First-principles data

HfTi3O8 in P-1 by G₀W₀@r2SCAN (with r2SCAN's spin-orbit coupling added) => computed least direct gap by G0W0 with spin-orbit coupling 4.10 eV, computed excess of the least direct gap over the band gap by G0W0 with spin-orbit coupling 0.05 eV
IrTaSi in F4̄3m, (311) slab by r2SCAN (remark: may be polar) => surface energy 2.9 J/m2
Mg₂PbO₄ in Fd3̄m by HSE06 => computed band gap 2.1 eV
Cs9K3Mn2W4O24 in P1 by r2SCAN+U => density 4.70 g/cm³, energy above competing phases 25 meV/atom
AgHg2BS4 in I-42m, (001) surface by r2SCAN (remark: may be polar) => surface energy 1.3 J/m2
ordered LuGa₀.₅Al₀.₅O₃ in P2₁/c by HSE06 => static dielectric constant 17
thallium indium diselenide (TlInSe₂) in P6₃/mmc, (0001) slab by r2SCAN+rVV10 => surface energy 0.3 J/m2
Al₂PtOsLa₂ in Pmc2₁ by r2SCAN => bulk modulus 97 GPa
Ta₂RuO₆ in P4₂/mnm, (110) slab by r2SCAN => work function 5.5 eV
Cu14Hg6In14BPS34 in P1 by r2SCANh => computed band gap 0.8 eV
NH₄AgZn₂F₆ in Pmn2₁, (010) slab by r2SCAN => ionization energy 6.8 eV
Ba₂C₃ in C2/m, N_C center by a hydrogen-like model (on r2SCAN+rVV10's band mass) (remark: a hydrogen-like estimate) => dopant donor level below the conduction-band bottom 0.02 eV, defect's deepest level, from the nearer band edge 0.02 eV